Calculated properties

C49-TiSi2 in contact with Si(111), with interfacial Ca
functional: DFT-r2SCAN
areal energy density of the interface: 1.08 J/m^2

Hg0.375Zn0.0625Cd0.5625Se/GaSb heterojunction grown on GaSb(110)
functional: HSE06+SOC
remark: this method failed a lab check: barrier for electrons
CBO (second layer relative to the first layer): 1.039 eV

ZrTe3(001) on a hexagonal La(0001) substrate
functional: r2SCAN+rVV10
work of separation: 2.09 J/m^2
shortest distance across the interface: 3.22 Å
contact potential difference: 1.43 eV

KCl(110)/In(101) interface
functional: r2SCAN+rVV10 with HSE06 band edges
φBn: 2.44 eV